Crystal & Space group & Case & Method & Remark & Specific surface energy [J m⁻²] \\
\hline
(100) Si$_{2}$(CN$_{2}$)N$_{2}$ surface & Aea2, #41 & - & r²SCAN+rVV10 & - & 1.5 \\
(0001) Tl$_{2}$Sr(CO$_{3}$)$_{2}$ surface & R-3m, #166 & - & DFT (r2SCAN) & - & 0.1 \\
(110) TeSeO$_{4}$ surface & Ima2, #46 & - & DFT (r2SCAN) & - & 0.5 \\
CuIn3Sb2Te2 & P-4m2 & (001) surface & DFT (r2SCAN) & - & 0.2 \\
Sc4Os7Ge6 & Im-3m & (321) surface & DFT (r2SCAN) & - & 1.9 \\
(211) cubic perovskite BaMoO$_{3}$ surface & Pm-3m, #221 & - & DFT (r2SCAN) & - & 1.4 \\
(102) Zn$_{2}$SiTe$_{4}$ surface & I-4, #82 & - & r²SCAN+rVV10 & - & 0.6 \\
NiCrO4 & Cmcm & (111) surface & DFT (r2SCAN) & - & 0.8 \\
(112) AsCl$_{3}$ surface & P2$_{1}$2$_{1}$2$_{1}$, #19 & - & r²SCAN+rVV10 & - & 0.1 \\
(001) ordered InAs$_{0.5}$P$_{0.5}$ surface & P-4m2, #115 & - & r²SCAN+rVV10 & - & 1.0 \\
(21-31) CaNi$_{2}$Zn$_{3}$ surface & P6/mmm, #191 & spin polarization neglected & DFT (r2SCAN) & - & 1.3 \\
DyZnGa & P63/mmc & (10-12) surface & DFT (r2SCAN) & - & 1.1 \\
(31-1) MnRh$_{4}$Sn$_{6}$ surface & I-42m, #121 & - & DFT (r2SCAN) & - & 1.2 \\
LaMg2Ni & Cmcm & (112) surface, no spin & r²SCAN+rVV10 & perhaps lowered by a distortion & 1.0 \\
(101) NbAu surface & P4/nmm, #129 & - & DFT (r2SCAN) & - & 1.8 \\
Ti10Ga3Sb3 & Fmm2 & (131) surface & DFT (r2SCAN) & - & 1.7 \\